Simulation summary

InGaZnO₄ (amorphous), In atom (bonded to 6 O; 2.79 Å from the defect) at interstitial H (charge +1; as a hydroxyl; nearest metals Ga at 2.3 Å, Zn at 2.4 Å, Zn at 2.6 Å, In at 2.8 Å and In at 2.8 Å); r2SCAN (remark: not checked against measurements; a learned potential made the glass; includes a lasting rearrangement of the glass; without the cell's charged background, about 0.2 eV higher per unit of positive charge; with the core hole its sign may differ); initial-state In 1s binding-energy shift (relative to its element's mean in the defect-free film) -0.38 eV; initial-state In 1s binding-energy shift (relative to the same atom without the defect) -0.25 eV